Computed values

We ran PET-OMat-S (machine-learned potential) on the scandium rhodium copper boride ScRh₂CuB (P4/mmm) and found that its elastic stiffness constant C44 is 14.35 GPa and its Poisson's ratio from the Hill-averaged bulk and shear moduli is 0.364.